r2SCAN meta-GGA predicts that rhombohedral Ca4P2HI (R-3m) has a volume per atom of 25.7 Å³/atom.

HSE06 hybrid DFT gives FeOCl-type ScOCl (Pmmn) a volume per atom of 20.8 Å³/atom.

r2SCAN+rVV10 gives BaAuSeF (Cmme) a volume per atom of 23.1 Å³/atom.

r2SCAN meta-GGA gives rhombohedral Li2BaZn2 (R-3m) a volume per atom of 25.0 Å³/atom.